Simulation summary

Formula & Symmetry & Case & Theory & Result \\
\hline
Si (silicon) & Ia-3 & +2% biaxial strain in the (001) plane, other dimensions held & SCC-DFTB (tight binding) & min. optical phonon freq. at Γ (imag. as negative) 174.1 cm-1 \\
Al2TeSe & R3m & - & PET-OMAD-S+D3(BJ) (machine-learned potential) & min. optical phonon freq. at Γ (imag. as negative) 25.16 cm-1 \\
Sc2GeHfO7 & Cm & - & DFT (PBE) & min. optical phonon freq. at Γ (imag. as negative) 87.99 cm-1 \\
AlBAs2 & P-6m2 & - & PBE+D4 & min. optical phonon freq. at Γ (imag. as negative) -236.1 cm-1 \\
CoAuTl2Al2 & R-3m & - & MACE-MPA-0 (machine-learned potential) & min. optical phonon freq. at Γ (imag. as negative) 48.85 cm-1 \\
In3AlN4 & P-43m & on the lattice of Ga3AlN4 & DFT (PBEsol) & min. optical phonon freq. at Γ (imag. as negative) 57.06 cm-1; ⟨ε∞⟩ 6.218; directionally averaged long-wavelength refractive index 2.494; double refraction (ne − no) 0.000 \\
NiAg3 & P4/mmm & -1.5% uniaxial strain along [110], other dimensions held & EAM (force field) & min. optical phonon freq. at Γ (imag. as negative) 84.00 cm-1 \\
MgZn2O3 & P-3m1 & - & DFT (PBE) & min. optical phonon freq. at Γ (imag. as negative) 108.7 cm-1; ⟨ε∞⟩ 4.522 \\
Cd2SeTe & P-4m2 & - & DFT (PBE) & min. optical phonon freq. at Γ (imag. as negative) 37.61 cm-1 \\
Cd2ZnN2 & I4/mmm & - & PET-MAD-S 1.6 (machine-learned potential) & min. optical phonon freq. at Γ (imag. as negative) 78.17 cm-1 \\
InGa2Sb3 & I-4m2 & - & PET-OMAD-S+D3(BJ) (machine-learned potential) & min. optical phonon freq. at Γ (imag. as negative) 38.90 cm-1 \\
Cd2SSe & P-4m2 & +2% uniaxial strain along [100] & PET-OMat-S (machine-learned potential) & min. optical phonon freq. at Γ (imag. as negative) 49.18 cm-1 \\
TiAgAl2 & P4/mmm & at 4.5 GPa & SevenNet-0 (machine-learned potential) & min. optical phonon freq. at Γ (imag. as negative) 110.7 cm-1 \\
VTaC2 & P-6m2 & - & DFT (PBE) & min. optical phonon freq. at Γ (imag. as negative) 246.7 cm-1 \\
RbLi2BaSe4 & I4mm & - & PET-OMat-S (machine-learned potential) & min. optical phonon freq. at Γ (imag. as negative) 38.14 cm-1 \\
wurtzite mercury telluride & - & on the lattice of CdTe & PET-MAD-S 1.6 (machine-learned potential) & min. optical phonon freq. at Γ (imag. as negative) 21.53 cm-1 \\
V2Se5 & I4/mmm & - & PET-MAD-S 1.6 (machine-learned potential) & min. optical phonon freq. at Γ (imag. as negative) 37.93 cm-1 \\
LiBiTe2 & R-3m & - & SevenNet-0 (machine-learned potential) & min. optical phonon freq. at Γ (imag. as negative) 54.25 cm-1 \\
InScAlN3 & P21 & - & PET-OMat-S+D3(BJ) (machine-learned potential) & min. optical phonon freq. at Γ (imag. as negative) 124.3 cm-1 \\
W4SeTe7 & P3m1 & - & rVV10 & min. optical phonon freq. at Γ (imag. as negative) 14.11 cm-1 \\
Al3AsSb2 & P3m1 & -3% biaxial strain in the (11-20) plane & PET-MAD-S 1.6+D3(BJ) (machine-learned potential) & min. optical phonon freq. at Γ (imag. as negative) 39.01 cm-1 \\
HfSSe & P3m1 & +1% biaxial strain in the (0001) plane & MACE-MPA-0+D3(BJ) (machine-learned potential) & min. optical phonon freq. at Γ (imag. as negative) 123.9 cm-1 \\
ZrSiN2 & P4/mmm & - & MACE-MPA-0 (machine-learned potential) & min. optical phonon freq. at Γ (imag. as negative) -519.1 cm-1 \\
CdZnTe2 & P3m1 & -0.75% uniaxial strain along [11-20] & bond-order (force field) & min. optical phonon freq. at Γ (imag. as negative) 61.85 cm-1 \\